DFT results

Calculations on the gas-phase addition Nb((CH3)3CN)(N(CH3)2)3 + BH3 → NbH(BH2NC(CH3)3)(N(CH3)2)3 with transition-state theory with Eckart tunneling on PBE0-D3(BJ)//ωB97X-D3(BJ) (remark: not checked against measurements; in ωB97M-V at 300 °C it's limited by collisions, so only an upper bound; part of the path wasn't followed, so the barrier may be higher; a lower saddle may exist; overstated, as the saddle lies below the reactants; may be far slower at low pressure; the pair may be trapped as a complex) yield a log10 of the high-pressure-limit rate constant (cm³ molecule⁻¹ s⁻¹) at 100 °C of -9.2, a log10 of the high-pressure-limit rate constant (cm³ molecule⁻¹ s⁻¹) at 200 °C of -9.2, a log10 of the high-pressure-limit rate constant (cm³ molecule⁻¹ s⁻¹) at 300 °C of -9.1 and a log10 of the high-pressure-limit rate constant (cm³ molecule⁻¹ s⁻¹) at 400 °C of -9.1. Calculations on a Zn atom (bonded to 5 O; 2.69 Å from the defect) at interstitial H (charge -1; as H on metal; nearest metals Zn at 1.7 Å, Zn at 1.7 Å, Zn at 2.6 Å, Zn at 2.7 Å and Zn at 2.9 Å) in a-In-Zn-O (cation ratio In:Zn = 1:2) with HSE06 on r2SCAN geometries (remark: such values missed their lab check; a learned potential made the glass; usually not the lowest form at this charge; includes a lasting rearrangement of the glass) yield a ⁶⁷Zn quadrupole coupling constant (C_Q) of -27.4 MHz. Calculations on gaseous PCl2(hmds) (name: (bis(trimethylsilyl)amino)dichlorophosphine) with r2SCAN-D4//ωB97X-D3(BJ) (remark: not checked against measurements) yield an ionisation energy (vertical) of 8.59 eV, an adiabatic ionization potential of 7.86 eV, an electron affinity E(optimized neutral) − E(optimized anion) of 1.30 eV and a VDE (anion) of 3.27 eV. With DD-PBE0 on HSE06 geometries, we obtain for Os<sub>Ti</sub> in rutile (O<sub>2</sub>Ti) (charge +2, spin 1, about C2h symmetry, nucleus: Os with 6 O at 1.87 to 1.95 Å, part of the defect and with the most spin) (remark: transition-metal guests' couplings missed their lab check; much of the isotropic part may be the PAW potential's error; the PAW potential made test molecules' isotropic parts too large; the orbital term is left out, and may be large; the isotropic part lacks core polarization) a ¹⁸⁹Os HFC constant a<sub>iso</sub> of -295 MHz. With HSE06 ΔSCF on r2SCAN+rVV10 geometries, we obtain for a surface Hf atom (bonded to 6 O, and to F of the adsorbate; 1.1 Å below the adsorbate-free surface's top heavy atom) beside intact adsorbed CHF3 on bare, unpassivated (-111) surface of the monoclinic polymorph of HfO<sub>2</sub> (θ = 0.76 nm⁻²) (remark: its lab check passed, but had no case like this; its calibration, in a metal, may not carry over; less sure for a transition metal in a compound) a Hf 4f7/2 core ionization energy (relative to the vacuum level of the surface with no adsorbate, calibrated using one experimental peak) of 21.87 eV. With PBEsol ΔSCF on r2SCAN+rVV10 geometries, we obtain for an F atom (bonded to C, and to Al of the surface; F-C 1.43 Å, F-surface Al 1.97 Å) of intact adsorbed hexafluoroacetylacetone (enol) on bare AlN(10-10) surface (θ = 1.08 nm⁻²) (remark: its lab check passed, but had no case like this; at best metastable, as a reacted form is lower) a F 1s core ionization energy (relative to the vacuum level of the surface with no adsorbate, calibrated using one experimental peak) of 693.85 eV. With PW6B95-D3(BJ)//ωB97X-D3(BJ), we obtain for the SnCl<sub>2</sub>···SiCl<sub>3</sub> pre-reaction complex for gas-phase abstraction leading to SnCl + SiCl<sub>4</sub> (spin multiplicity 2) (remark: not checked against measurements) a ΔH_298 with respect to the isolated reactants of -68.0 kJ mol⁻¹. Calculations on the etch step (*Ge)(*GeH)2GeF + HF(g) → (*GeH)2GeF2 + *GeH (HF breaking the Ge-Ge back bond) on Ge(110), with one H on each top Ge atom (1.36 nm² cell) with r2SCAN+rVV10 (remark: so low a frequency is only rough) yield a lower bound on the wavenumber of the unstable (imaginary) mode at the TS of 148 cm^-1.